TiTaMn in Imma, #74 by r2SCAN meta-GGA => nearest neighbours (Ta–Mn) 2.55 Å, nearest neighbours (Ti–Mn) 2.85 Å
Zr2Mo3Cr in R-3m, #166 by r2SCAN meta-GGA => nearest neighbours (Mo–Mo) 2.63 Å, nearest neighbours (Mo–Cr) 2.69 Å, nearest neighbours (Zr–Cr) 3.08 Å
LaRuGa4 in Pmma, #51 by r2SCAN meta-GGA => nearest neighbours (Ru–Ga) 2.37 Å, nearest neighbours (La–Ru) 3.07 Å
MoGa12Al6 in R-3 by r2SCAN meta-GGA => nearest neighbours (Ga–Al) 2.59 Å, nearest neighbours (Ga–Ga) 2.59 Å, nearest neighbours (Mo–Al) 2.74 Å